At the r2SCAN level, Pd₇Al₂Sn (#139) shows an ε′(633 nm) of -6.2 and an ε_2 at 633 nm of 16.
According to r2SCAN, Zr₃SnC (#63) has an ε′(633 nm) of 4.4 and an ε_2 at 633 nm of 15.
According to r2SCAN, Tl₂F₅ (#15) has an ε′(633 nm) of 0.21 and an ε_2 at 633 nm of 0.21.
At the r2SCAN level, W₂MoNiB₃ (#63) shows an ε′(633 nm) of 2.8 and an ε_2 at 633 nm of 29.
According to r2SCAN, Cr₂Ni₉Rh (#123) has an ε′(633 nm) of -9.5 and an ε_2 at 633 nm of 25.
According to r2SCAN, RhCu₅Zn₂ (#55) has an ε′(633 nm) of -7.3 and an ε_2 at 633 nm of 23.
According to r2SCAN, Cu₈Au₄Ga (#25) has an ε′(633 nm) of -13 and an ε_2 at 633 nm of 11.
According to r²SCAN+rVV10, Pt₂IrSe₆ (#12) has an ε′(633 nm) of 12 and an ε_2 at 633 nm of 12.
According to r2SCAN, SmOsSi₃ (#107) has an ε′(633 nm) of 3.7 and an ε_2 at 633 nm of 25.
According to r2SCAN, Nb4InB2P (P-6m2) has an ε′(633 nm) of 8.5 and an ε_2 at 633 nm of 19.
According to r2SCAN, ScGa₇ (#225) has an ε′(633 nm) of -35 and an ε_2 at 633 nm of 26.
According to r2SCAN, Sc₈C₃OSe₃ (#166) has an ε′(633 nm) of 10 and an ε_2 at 633 nm of 6.7.
According to r2SCAN, Y₂Cu₄AgGa₃ (#115) has an ε′(633 nm) of -12 and an ε_2 at 633 nm of 7.1.
At the r2SCAN level, ScZnIn2 (Ama2) shows an ε′(633 nm) of -8.6 and an ε_2 at 633 nm of 30.
At the r2SCAN level, SrGa (#2) shows an ε′(633 nm) of -0.79 and an ε_2 at 633 nm of 19.
At the r2SCAN level, Tb₃Ni₆Al₂ (#229) shows an ε′(633 nm) of -16 and an ε_2 at 633 nm of 32.